With r2SCAN meta-GGA, we obtain for Sr3Ir2O9 (R-3c) a maximum magnon propagation speed of 22 km/s. With r2SCAN meta-GGA, we obtain for TiVMoMn (P4mm) a maximum magnon propagation speed of 50 km/s. With r2SCAN meta-GGA, we obtain for La2Fe2B2C (C2/m) (remark: The state that began with all its spins parallel has lost its moments, and lies 23 meV per spin above this order in r2SCAN, which is far less than parallel spins do in the model. So its spins don't follow the model, and none of these values can be relied on) a maximum magnon propagation speed of 63 km/s and a slowest spin-wave velocity v_sw of 19 km/s. With r2SCAN meta-GGA, we obtain for Ti2IrIn (P4/mmm) a maximum magnon propagation speed of 44 km/s. With r2SCAN meta-GGA, we obtain for VCr (Imma) (remark: The state that began with all its spins parallel has lost its moments, and lies 9.5 meV per spin above this order in r2SCAN, which is far less than parallel spins do in the model. So its spins don't follow the model, and none of these values can be relied on) a maximum magnon propagation speed of 91 km/s.